Calculations on monoclinic Au2 Co1 Cu1 (No. 12) (at a pressure of 12 GPa) with DFT-PBEsol yield a cell parameter a of 8.494 Å, a unit-cell edge length b of 2.693 Å, a length of lattice vector c of 4.790 Å, a crystal density of 15.89 g/cm^3, a mean nearest-neighbour distance of 2.608 Å and a shortest Co–neighbor distance in the first coordination shell of 2.611 Å.

Calculations on tetragonal Ba1 Hf2 O6 Pb1 (No. 123) (at a pressure of 5 GPa) with r²SCAN+rVV10 (remark: doubtful) yield a hole effective mass mh* harmonically averaged over directions of 1.561 m0.